Calculated properties

The V_Hf defect in monoclinic HfO2 (charge -3, spin 1/2, about C1 symmetry, nucleus: Hf with 7 O at 1.91 to 2.30 Å, 2.09 Å from the atom with the most spin) was studied in DD-PBE0 on HSE06 geometries (remark: this charge is never the stable one; the isotropic part lacks core polarization), where its A_iso(¹⁷⁷Hf) equals -18.8 MHz and its ¹⁷⁷Hf dipolar HFC A_dip (A∥ = A_iso + 2A_dip) equals 1.17 MHz.